{"formula": "Y3GeN2", "sg": "P63/mmc", "case": "(10-10) surface", "xc": "RPBE", "DFT-RPBE adsorption energy E_ads of N [eV]": -0.67}
{"formula": "Y₃SnSe₂", "sg": "C2/c", "xc": "RPBE", "DFT-RPBE adsorption energy E_ads of N [eV]": 0.14}
{"formula": "Sr₄In₂N (100)", "sg": "I4₁/amd", "xc": "RPBE", "DFT-RPBE adsorption energy E_ads of N [eV]": -0.21}
{"formula": "Sr₃Zn (001)", "sg": "P4/mmm", "xc": "RPBE", "DFT-RPBE adsorption energy E_ads of N [eV]": -0.58}